DFT results

The (001) surface plane of PtCu4 (space group Immm, #71) (6.6 Å film) was studied in GGA-PBE, where its N(E) within ~0.2 eV of EF equals 0.458 states/eV per atom.
The (10-11) surface plane of hcp zirconium (12.1 Å film) was studied in r²SCAN, where its N(E) within ~0.2 eV of EF equals 1.304 states/eV per atom.
Within GGA-PBEsol, the (110) surface plane of HfZrZn (space group I4mm, #107) (9.1 Å film) is found to have a N(E) within ~0.2 eV of EF of 1.052 states/eV per atom.
Within LDA, the (111) surface plane of CaF2-type cobalt disilicide (15.3 Å film) is found to have a N(E) within ~0.2 eV of EF of 0.460 states/eV per atom.